According to r2SCAN+rVV10, the etch step (*Ge)2(*GeI)GeI + H2O(g) → (*Ge)2(*GeI)Ge(OH) + HI(g) (H2O replacing I) on (100) germanium with a 2×1 dimer reconstruction and every dimer atom singly I-terminated (computational cell spanning 1.28 nm² in the surface plane) (remark: its k-points omit Γ, so the gap may be too wide) has an E_LUMO of the reacted slab (E_vac = 0, any gas product removed) of -4.39 eV.

According to HSE06-D3(BJ)//r2SCAN+rVV10, the reaction O-Y(MeCp)2* + H2O → O-Y(MeCp)(OH)* + MeCpH (co-reactant's ligand exchange; following O-H* + Y(MeCp)3 → O-Y(MeCp)2* + MeCpH; the grafted Y is bonded to one O and one OH of the surface) on low-cristobalite SiO2(101) carrying 4.9 single (Q³) SiOH groups per 100 Å² (calculated in a cell of 1.63 square nanometers) has an E_LUMO − E_vac of the slab after reaction, with any gaseous byproduct removed of -1.57 eV.

At the r2SCAN+rVV10 level, the reaction AsH2C(CH3)3(g) + Cl* → AsHC(CH3)3* + HCl(g) (exchange with a surface group; the molecule's H atom bonds to the surface group's Cl atom, and the rest of the molecule stays on the surface) at a surface Ga atom on otherwise clean GaP(001) with the 2×4 mixed-dimer reconstruction (with H bound to one P next to the site, in a cell of 2.36 nm²) (remark: its k-points omit Γ, so the gap may be too wide) shows an E_LUMO − E_vac of the slab after reaction, with any gaseous byproduct removed of -3.39 eV.

At the r2SCAN+rVV10 level, the reaction GeH2C4H9* → GeH3* + CH2C(CH3)2(g) (β-hydride elimination; the group's β H atom goes to the Ge atom that bore the alkyl) at the two atoms of one dimer (Ge-GeH2C4H9 and Ge-H) on otherwise H-covered Si(001)-2×1, with its top layer of Ge (calculated in a cell of 2.36 square nanometers) (remark: its k-points omit Γ, so the gap may be too wide) shows an E_LUMO − E_vac of the slab after reaction, with any gaseous byproduct removed of -3.29 eV.

According to HSE06-D3(BJ)//r2SCAN+rVV10, the etch step (*C)3Si• + HCl(g) → (*C)3SiCl + H(g) (the dangling bond taking Cl from HCl) on 4H-SiC(0001) surface with each topmost Si atom terminated by one H atom (computational cell spanning 0.98 nm² in the surface plane) (remark: on the hexagonally stacked one of this polytype's two terraces) has an E_LUMO of the reacted slab (E_vac = 0, any gas product removed) of -3.25 eV.